DFT results

LAK on r²SCAN geometries run on indium zinc oxide (amorphous, 1 In per 3 Zn), metal with a share of the trapped electrons at interstitial H (charge -1; with two electrons trapped on metals) (remark: such values missed their lab check, which had only other elements; a learned potential made the glass; most sites may ionize in a larger cell; some sites include a lasting rearrangement of the glass; most sites are probably less stable than at charge +1) finished: size of the quadrupole coupling C_Q of ¹¹⁵In (mean over 14 sites where that is In) = 229 MHz, size of the quadrupole coupling C_Q of ¹¹⁵In (lowest of 14 sites where that is In) = 127 MHz, size of the quadrupole coupling C_Q of ¹¹⁵In (highest of 14 sites where that is In) = 409 MHz, scatter (1σ) of the size of the quadrupole coupling C_Q of ¹¹⁵In (over 14 sites where that is In) = 87 MHz, size of the quadrupole coupling C_Q of ¹¹⁵In (mean over the 4 sites where it's bonded to 3 O) = 317 MHz, size of the quadrupole coupling C_Q of ¹¹⁵In (mean over the 8 sites where it's bonded to 4 O) = 204 MHz
DFT-r2SCAN run on non-crystalline In–Ga–Zn oxide with [In]:[Ga]:[Zn] = 2:1:1, metal with a share of the trapped electrons at an O vacancy (charge 0) (remark: such values missed their lab check, which had only other elements; a learned potential made the glass; some sites may ionize in a larger cell; some sites include a lasting rearrangement of the glass) finished: size of the quadrupole coupling C_Q of ¹¹⁵In (mean over 29 sites where that is In) = 232 MHz, size of the quadrupole coupling C_Q of ¹¹⁵In (lowest of 29 sites where that is In) = 129 MHz, size of the quadrupole coupling C_Q of ¹¹⁵In (highest of 29 sites where that is In) = 405 MHz, scatter (1σ) of the size of the quadrupole coupling C_Q of ¹¹⁵In (over 29 sites where that is In) = 75 MHz, size of the quadrupole coupling C_Q of ¹¹⁵In (mean over the 5 sites where it's bonded to 3 O) = 270 MHz, size of the quadrupole coupling C_Q of ¹¹⁵In (mean over the 16 sites where it's bonded to 4 O) = 229 MHz
HSE06 on r²SCAN geometries run on low-density a-InGaZnO4 (ρ = 4.75 g/cm³), nearest metal to an H on metal at an O vacancy holding one H (charge +1) (remark: such values missed their lab check, which had only other elements; a learned potential made the glass; some sites include a lasting rearrangement of the glass) finished: size of the quadrupole coupling C_Q of ¹¹⁵In (mean over 7 sites where that is In) = 279 MHz, size of the quadrupole coupling C_Q of ¹¹⁵In (lowest of 7 sites where that is In) = 198 MHz, size of the quadrupole coupling C_Q of ¹¹⁵In (highest of 7 sites where that is In) = 423 MHz, scatter (1σ) of the size of the quadrupole coupling C_Q of ¹¹⁵In (over 7 sites where that is In) = 76 MHz
LAK on r²SCAN geometries run on amorphous In-Ga-Zn oxide (In:Ga:Zn = 5:1:3), metal with a share of the trapped electrons at interstitial H (charge -1; with two electrons trapped on metals) (remark: such values missed their lab check, which had only other elements; a learned potential made the glass; most sites may ionize in a larger cell; some sites aren't minima in HSE06; most sites include a lasting rearrangement of the glass; most sites are probably less stable than at charge +1) finished: size of the quadrupole coupling C_Q of ¹¹⁵In (mean over the 5 sites where it's bonded to 5 O) = 214 MHz
LAK on r²SCAN geometries run on indium zinc oxide (amorphous, 1 In per 1 Zn), nearest metal to an H on metal at interstitial H (charge -1) (remark: such values missed their lab check, which had only other elements; a learned potential made the glass; some sites include a lasting rearrangement of the glass; most sites probably have a lower form) finished: size of the quadrupole coupling C_Q of ¹¹⁵In (mean over 6 sites where that is In) = 265 MHz, size of the quadrupole coupling C_Q of ¹¹⁵In (lowest of 6 sites where that is In) = 147 MHz, size of the quadrupole coupling C_Q of ¹¹⁵In (highest of 6 sites where that is In) = 413 MHz, scatter (1σ) of the size of the quadrupole coupling C_Q of ¹¹⁵In (over 6 sites where that is In) = 108 MHz
DFT-r2SCAN run on non-crystalline In–Ga–Zn oxide with [In]:[Ga]:[Zn] = 4:1:1, metal atom (of those within 4 Å) whose 1s level changes most at an O vacancy (charge +2) (remark: such values missed their lab check, which had only other elements; a learned potential made the glass; most sites include a lasting rearrangement of the glass) finished: size of the quadrupole coupling C_Q of ¹¹⁵In (mean over 13 sites where that is In) = 231 MHz, size of the quadrupole coupling C_Q of ¹¹⁵In (lowest of 13 sites where that is In) = 93 MHz, size of the quadrupole coupling C_Q of ¹¹⁵In (highest of 13 sites where that is In) = 386 MHz, scatter (1σ) of the size of the quadrupole coupling C_Q of ¹¹⁵In (over 13 sites where that is In) = 85 MHz
HSE06 on r²SCAN geometries run on amorphous In-Ga oxide (In:Ga = 1:1), nearest metal to an H on metal at interstitial H (charge -1) (remark: such values missed their lab check, which had only other elements; a learned potential made the glass; some sites include a lasting rearrangement of the glass; most sites probably have a lower form) finished: size of the quadrupole coupling C_Q of ¹¹⁵In (mean over 6 sites where that is In) = 276 MHz, size of the quadrupole coupling C_Q of ¹¹⁵In (lowest of 6 sites where that is In) = 184 MHz, size of the quadrupole coupling C_Q of ¹¹⁵In (highest of 6 sites where that is In) = 424 MHz, scatter (1σ) of the size of the quadrupole coupling C_Q of ¹¹⁵In (over 6 sites where that is In) = 97 MHz
HSE06 on r²SCAN geometries run on non-crystalline In–Ga–Zn oxide with [In]:[Ga]:[Zn] = 5:1:6, metal atom (of those within 4 Å) whose 1s level changes most at interstitial H (charge +1) (remark: such values missed their lab check, which had only other elements; a learned potential made the glass; some sites include a lasting rearrangement of the glass) finished: size of the quadrupole coupling C_Q of ¹¹⁵In (mean over 8 sites where that is In) = 224 MHz, size of the quadrupole coupling C_Q of ¹¹⁵In (lowest of 8 sites where that is In) = 134 MHz, size of the quadrupole coupling C_Q of ¹¹⁵In (highest of 8 sites where that is In) = 300 MHz, scatter (1σ) of the size of the quadrupole coupling C_Q of ¹¹⁵In (over 8 sites where that is In) = 68 MHz
LAK on r²SCAN geometries run on non-crystalline In–Ga–Zn oxide with [In]:[Ga]:[Zn] = 10:1:1, metal with a share of the trapped electrons at interstitial H (charge -1; with two electrons trapped on metals) (remark: such values missed their lab check, which had only other elements; a learned potential made the glass; most sites may ionize in a larger cell; some sites aren't minima in HSE06; most sites include a lasting rearrangement of the glass; most sites are probably less stable than at charge +1) finished: size of the quadrupole coupling C_Q of ¹¹⁵In (mean over 23 sites where that is In) = 233 MHz, size of the quadrupole coupling C_Q of ¹¹⁵In (lowest of 23 sites where that is In) = 107 MHz, size of the quadrupole coupling C_Q of ¹¹⁵In (highest of 23 sites where that is In) = 392 MHz, scatter (1σ) of the size of the quadrupole coupling C_Q of ¹¹⁵In (over 23 sites where that is In) = 82 MHz, size of the quadrupole coupling C_Q of ¹¹⁵In (mean over the 7 sites where it's bonded to 3 O) = 259 MHz, size of the quadrupole coupling C_Q of ¹¹⁵In (mean over the 14 sites where it's bonded to 4 O) = 226 MHz
DFT-r2SCAN run on indium gallium oxide (amorphous, 3 In per 1 Ga), metal with a share of the trapped electrons at interstitial H (charge -1; with two electrons trapped on metals) (remark: such values missed their lab check, which had only other elements; a learned potential made the glass; most sites may ionize in a larger cell; some sites aren't minima in HSE06; some sites include a lasting rearrangement of the glass; most sites are probably less stable than at charge +1) finished: size of the quadrupole coupling C_Q of ¹¹⁵In (mean over the 7 sites where it's bonded to 5 O) = 192 MHz
LAK on r²SCAN geometries run on non-crystalline In–Ga–Zn oxide with [In]:[Ga]:[Zn] = 1:3:2, metal with a share of the trapped electrons at an O vacancy holding one H (charge -1; with two electrons trapped on metals) (remark: such values missed their lab check, which had only other elements; a learned potential made the glass; some sites may ionize in a larger cell; some sites include a lasting rearrangement of the glass; most sites are probably less stable than at charge +1) finished: size of the quadrupole coupling C_Q of ¹¹⁵In (mean over 10 sites where that is In) = 346 MHz, size of the quadrupole coupling C_Q of ¹¹⁵In (lowest of 10 sites where that is In) = 164 MHz, size of the quadrupole coupling C_Q of ¹¹⁵In (highest of 10 sites where that is In) = 520 MHz, scatter (1σ) of the size of the quadrupole coupling C_Q of ¹¹⁵In (over 10 sites where that is In) = 115 MHz, size of the quadrupole coupling C_Q of ¹¹⁵In (mean over the 3 sites where it's bonded to 3 O) = 415 MHz, size of the quadrupole coupling C_Q of ¹¹⁵In (mean over the 7 sites where it's bonded to 4 O) = 316 MHz
DFT-r2SCAN run on non-crystalline In–Ga–Zn oxide with [In]:[Ga]:[Zn] = 2:1:3, metal atom (of those within 4 Å) whose 1s level changes most at interstitial H (charge +1) (remark: such values missed their lab check, which had only other elements; a learned potential made the glass) finished: size of the quadrupole coupling C_Q of ¹¹⁵In (mean over 4 sites where that is In) = 189 MHz, size of the quadrupole coupling C_Q of ¹¹⁵In (lowest of 4 sites where that is In) = 33 MHz, size of the quadrupole coupling C_Q of ¹¹⁵In (highest of 4 sites where that is In) = 290 MHz, scatter (1σ) of the size of the quadrupole coupling C_Q of ¹¹⁵In (over 4 sites where that is In) = 115 MHz
DFT-r2SCAN run on amorphous In-Ga-Zn oxide (In:Ga:Zn = 3:2:1), nearest metal to an H on metal at interstitial H (charge -1) (remark: such values missed their lab check, which had only other elements; a learned potential made the glass; some sites aren't minima in HSE06; most sites probably have a lower form) finished: size of the quadrupole coupling C_Q of ¹¹⁵In (mean over 4 sites where that is In) = 280 MHz, size of the quadrupole coupling C_Q of ¹¹⁵In (lowest of 4 sites where that is In) = 175 MHz, size of the quadrupole coupling C_Q of ¹¹⁵In (highest of 4 sites where that is In) = 476 MHz, scatter (1σ) of the size of the quadrupole coupling C_Q of ¹¹⁵In (over 4 sites where that is In) = 136 MHz
DFT-r2SCAN run on indium zinc oxide (amorphous, 5 In per 1 Zn), metal atom (of those within 4 Å) whose 1s level changes most at an O vacancy (charge +2) (remark: such values missed their lab check, which had only other elements; a learned potential made the glass; some sites aren't minima in HSE06; some sites include a lasting rearrangement of the glass) finished: size of the quadrupole coupling C_Q of ¹¹⁵In (mean over 7 sites where that is In) = 268 MHz, size of the quadrupole coupling C_Q of ¹¹⁵In (lowest of 7 sites where that is In) = 143 MHz, size of the quadrupole coupling C_Q of ¹¹⁵In (highest of 7 sites where that is In) = 498 MHz, scatter (1σ) of the size of the quadrupole coupling C_Q of ¹¹⁵In (over 7 sites where that is In) = 112 MHz
LAK on r²SCAN geometries run on indium zinc oxide (amorphous, 2 In per 1 Zn), metal with a share of the trapped electrons at an O vacancy (charge 0) (remark: such values missed their lab check, which had only other elements; a learned potential made the glass; some sites may ionize in a larger cell) finished: size of the quadrupole coupling C_Q of ¹¹⁵In (mean over 7 sites where that is In) = 202 MHz, size of the quadrupole coupling C_Q of ¹¹⁵In (lowest of 7 sites where that is In) = 140 MHz, size of the quadrupole coupling C_Q of ¹¹⁵In (highest of 7 sites where that is In) = 251 MHz, scatter (1σ) of the size of the quadrupole coupling C_Q of ¹¹⁵In (over 7 sites where that is In) = 42 MHz
HSE06 on r²SCAN geometries run on amorphous In-Ga-Zn oxide (In:Ga:Zn = 3:1:1), metal with a share of the trapped electrons at an O vacancy (charge 0) (remark: such values missed their lab check, which had only other elements; a learned potential made the glass; some sites may ionize in a larger cell; some sites include a lasting rearrangement of the glass) finished: size of the quadrupole coupling C_Q of ¹¹⁵In (mean over 20 sites where that is In) = 241 MHz, size of the quadrupole coupling C_Q of ¹¹⁵In (lowest of 20 sites where that is In) = 135 MHz, size of the quadrupole coupling C_Q of ¹¹⁵In (highest of 20 sites where that is In) = 461 MHz, scatter (1σ) of the size of the quadrupole coupling C_Q of ¹¹⁵In (over 20 sites where that is In) = 88 MHz, size of the quadrupole coupling C_Q of ¹¹⁵In (mean over the 15 sites where it's bonded to 4 O) = 235 MHz, size of the quadrupole coupling C_Q of ¹¹⁵In (mean over the 3 sites where it's bonded to 5 O) = 174 MHz
DFT-r2SCAN run on amorphous In-Ga-Zn oxide (In:Ga:Zn = 4:2:3), metal with a share of the trapped electrons at an O vacancy holding one H (charge -1; with two electrons trapped on metals) (remark: such values missed their lab check, which had only other elements; a learned potential made the glass; most sites may ionize in a larger cell; some sites include a lasting rearrangement of the glass; most sites are probably less stable than at charge +1) finished: size of the quadrupole coupling C_Q of ¹¹⁵In (mean over 18 sites where that is In) = 260 MHz, size of the quadrupole coupling C_Q of ¹¹⁵In (lowest of 18 sites where that is In) = 117 MHz, size of the quadrupole coupling C_Q of ¹¹⁵In (highest of 18 sites where that is In) = 454 MHz, scatter (1σ) of the size of the quadrupole coupling C_Q of ¹¹⁵In (over 18 sites where that is In) = 84 MHz, size of the quadrupole coupling C_Q of ¹¹⁵In (mean over the 6 sites where it's bonded to 3 O) = 299 MHz, size of the quadrupole coupling C_Q of ¹¹⁵In (mean over the 3 sites where it's bonded to 3 O and 1 H) = 285 MHz
LAK on r²SCAN geometries run on non-crystalline In–Ga–Zn oxide with [In]:[Ga]:[Zn] = 2:1:2, metal with a share of the trapped electrons at interstitial H (charge -1; with two electrons trapped on metals) (remark: such values missed their lab check, which had only other elements; a learned potential made the glass; most sites may ionize in a larger cell; some sites aren't minima in HSE06; most sites include a lasting rearrangement of the glass; most sites are probably less stable than at charge +1) finished: size of the quadrupole coupling C_Q of ¹¹⁵In (mean over 19 sites where that is In) = 272 MHz, size of the quadrupole coupling C_Q of ¹¹⁵In (lowest of 19 sites where that is In) = 155 MHz, size of the quadrupole coupling C_Q of ¹¹⁵In (highest of 19 sites where that is In) = 394 MHz, scatter (1σ) of the size of the quadrupole coupling C_Q of ¹¹⁵In (over 19 sites where that is In) = 63 MHz, size of the quadrupole coupling C_Q of ¹¹⁵In (mean over the 10 sites where it's bonded to 4 O) = 269 MHz, size of the quadrupole coupling C_Q of ¹¹⁵In (mean over the 8 sites where it's bonded to 5 O) = 274 MHz
HSE06 on r²SCAN geometries run on amorphous In-Ga oxide (In:Ga = 2:1), nearest metal to an H on metal at interstitial H (charge -1) (remark: such values missed their lab check, which had only other elements; a learned potential made the glass; some sites include a lasting rearrangement of the glass; most sites probably have a lower form) finished: size of the quadrupole coupling C_Q of ¹¹⁵In (mean over 6 sites where that is In) = 233 MHz, size of the quadrupole coupling C_Q of ¹¹⁵In (lowest of 6 sites where that is In) = 126 MHz, size of the quadrupole coupling C_Q of ¹¹⁵In (highest of 6 sites where that is In) = 401 MHz, scatter (1σ) of the size of the quadrupole coupling C_Q of ¹¹⁵In (over 6 sites where that is In) = 105 MHz
HSE06 on r²SCAN geometries run on non-crystalline In–Ga–Zn oxide with [In]:[Ga]:[Zn] = 1:1:4, metal with a share of the trapped electrons at an O vacancy (charge 0) (remark: such values missed their lab check, which had only other elements; a learned potential made the glass; some sites may ionize in a larger cell) finished: size of the quadrupole coupling C_Q of ¹¹⁵In (mean over 6 sites where that is In) = 237 MHz, size of the quadrupole coupling C_Q of ¹¹⁵In (lowest of 6 sites where that is In) = 115 MHz, size of the quadrupole coupling C_Q of ¹¹⁵In (highest of 6 sites where that is In) = 385 MHz, scatter (1σ) of the size of the quadrupole coupling C_Q of ¹¹⁵In (over 6 sites where that is In) = 100 MHz
LAK on r²SCAN geometries run on am-In2O3, metal with a share of the trapped electrons at an O vacancy (charge 0) (remark: such values missed their lab check, which had only other elements; a learned potential made the glass; most sites may ionize in a larger cell; some sites aren't minima in HSE06; some sites include a lasting rearrangement of the glass) finished: size of the quadrupole coupling C_Q of ¹¹⁵In (mean over 21 sites where that is In) = 208 MHz, size of the quadrupole coupling C_Q of ¹¹⁵In (lowest of 21 sites where that is In) = 81 MHz, size of the quadrupole coupling C_Q of ¹¹⁵In (highest of 21 sites where that is In) = 398 MHz, scatter (1σ) of the size of the quadrupole coupling C_Q of ¹¹⁵In (over 21 sites where that is In) = 72 MHz, size of the quadrupole coupling C_Q of ¹¹⁵In (mean over the 4 sites where it's bonded to 3 O) = 272 MHz, size of the quadrupole coupling C_Q of ¹¹⁵In (mean over the 11 sites where it's bonded to 4 O) = 191 MHz
HSE06 on r²SCAN geometries run on indium zinc oxide (amorphous, 1 In per 2 Zn), metal with a share of the trapped electrons at an O vacancy (charge 0) (remark: such values missed their lab check, which had only other elements; a learned potential made the glass; some sites may ionize in a larger cell; some sites aren't minima in HSE06; some sites include a lasting rearrangement of the glass) finished: size of the quadrupole coupling C_Q of ¹¹⁵In (mean over 10 sites where that is In) = 260 MHz, size of the quadrupole coupling C_Q of ¹¹⁵In (lowest of 10 sites where that is In) = 56 MHz, size of the quadrupole coupling C_Q of ¹¹⁵In (highest of 10 sites where that is In) = 485 MHz, scatter (1σ) of the size of the quadrupole coupling C_Q of ¹¹⁵In (over 10 sites where that is In) = 121 MHz, size of the quadrupole coupling C_Q of ¹¹⁵In (mean over the 4 sites where it's bonded to 3 O) = 341 MHz, size of the quadrupole coupling C_Q of ¹¹⁵In (mean over the 3 sites where it's bonded to 4 O) = 253 MHz